{"formula": "HfO8Ti2Zr", "sg": "#111", "xc": "DFT (PBEsol)", "onset of strong absorption (10 per μm) [eV]": 2.777, "reflectance at 589 nm [%]": 24.13, "refractive index at 589 nm": 2.931, "extinction coefficient at 589 nm": 0.000, "refractive index at 193 nm": 2.413, "extinction coefficient at 193 nm": 1.731}
{"formula": "HLaSe", "sg": "#187", "case": "in the LuSeH lattice", "xc": "BEEF-vdW", "onset of strong absorption (10 per μm) [eV]": 3.013, "reflectance at 589 nm [%]": 28.59, "refractive index at 589 nm": 3.298, "extinction coefficient at 589 nm": 0.004, "refractive index at 193 nm": 2.932, "extinction coefficient at 193 nm": 1.547}
{"formula": "chalcopyrite magnesium germanium phosphide", "case": "(001) in-plane biaxial strain of +1%", "xc": "HSE06 hybrid DFT", "onset of strong absorption (10 per μm) [eV]": 3.036, "reflectance at 589 nm [%]": 25.80, "refractive index at 589 nm": 3.064, "extinction coefficient at 589 nm": 0.000, "refractive index at 193 nm": 2.149, "extinction coefficient at 193 nm": 2.401}
{"formula": "Au4TeSeS6", "sg": "P1", "xc": "DFT (PBEsol)", "onset of strong absorption (10 per μm) [eV]": 1.155, "reflectance at 589 nm [%]": 41.65, "refractive index at 589 nm": 3.619, "extinction coefficient at 589 nm": 1.863, "refractive index at 193 nm": 1.747, "extinction coefficient at 193 nm": 1.785}
{"formula": "Cl2I2K2Mg", "sg": "#139", "xc": "r2SCAN meta-GGA", "onset of strong absorption (10 per μm) [eV]": 5.656, "reflectance at 589 nm [%]": 8.530, "refractive index at 589 nm": 1.825, "extinction coefficient at 589 nm": 0.000, "refractive index at 193 nm": 2.704, "extinction coefficient at 193 nm": 0.503}
{"formula": "orthorhombic cesium lead tribromide", "sg": "#62", "xc": "HSE06 hybrid DFT", "onset of strong absorption (10 per μm) [eV]": 4.636, "reflectance at 589 nm [%]": 11.45, "refractive index at 589 nm": 2.022, "extinction coefficient at 589 nm": 0.000, "refractive index at 193 nm": 1.767, "extinction coefficient at 193 nm": 1.514}
{"formula": "SSb2Te2", "sg": "#10", "case": "uniaxial strain ∥ [010]: -1%", "xc": "HLE17", "onset of strong absorption (10 per μm) [eV]": 1.107, "reflectance at 589 nm [%]": 60.69, "refractive index at 589 nm": 5.133, "extinction coefficient at 589 nm": 3.824, "refractive index at 193 nm": 1.153, "extinction coefficient at 193 nm": 1.444}
{"formula": "ordered Mg0.5Cd0.5Te", "sg": "#38", "case": "uniaxial strain ∥ [010]: +3%", "xc": "SOGGA", "onset of strong absorption (10 per μm) [eV]": 2.459, "reflectance at 589 nm [%]": 27.57, "refractive index at 589 nm": 3.197, "extinction coefficient at 589 nm": 0.202, "refractive index at 193 nm": 1.135, "extinction coefficient at 193 nm": 2.432}
{"formula": "AsO6SbSr", "sg": "#163", "xc": "r2SCAN meta-GGA", "onset of strong absorption (10 per μm) [eV]": 4.898, "reflectance at 589 nm [%]": 9.084, "refractive index at 589 nm": 1.863, "extinction coefficient at 589 nm": 0.000, "refractive index at 193 nm": 1.878, "extinction coefficient at 193 nm": 0.549}
{"formula": "Ca2Ga2O5", "sg": "#46", "xc": "r2SCAN meta-GGA", "onset of strong absorption (10 per μm) [eV]": 4.879, "reflectance at 589 nm [%]": 10.11, "refractive index at 589 nm": 1.932, "extinction coefficient at 589 nm": 0.000, "refractive index at 193 nm": 2.346}
{"formula": "K4Te3Se", "sg": "Pm", "xc": "Hartree-Fock", "onset of strong absorption (10 per μm) [eV]": 7.869, "reflectance at 589 nm [%]": 8.296, "refractive index at 589 nm": 1.809, "extinction coefficient at 589 nm": 0.000, "refractive index at 193 nm": 2.130, "extinction coefficient at 193 nm": 0.000}
{"formula": "GeO3Zr", "sg": "#221", "xc": "DFT (PBEsol)", "onset of strong absorption (10 per μm) [eV]": 2.531, "reflectance at 589 nm [%]": 30.27, "refractive index at 589 nm": 3.424, "extinction coefficient at 589 nm": 0.266, "refractive index at 193 nm": 1.463, "extinction coefficient at 193 nm": 1.538}